## ordered AgIn$_{0.5}$Ga$_{0.5}$TeSe (P1)
AMSET without the carriers' screening of phonons (r2SCAN's bands fitted to HSE06's, with spin-orbit coupling) results
relative contribution of polar optical phonons to hole scattering in the pure crystal at 900 K: 90 %
ratio of the maximum p-type power factor along the best axis to the worst-axis power factor at the same carrier concentration (AMSET, 900 K): 1.4
doping-optimised p-type AMSET power factor along the most favourable axis at 900 K: 14.8 μW/(cm K²)
AMSET electrical conductivity at 900 K for a hole concentration of 10¹⁹ cm⁻³: 18 S/cm
AMSET-calculated mobility at 900 K for a hole concentration of 10¹⁹ cm⁻³: 11 cm² V⁻¹ s⁻¹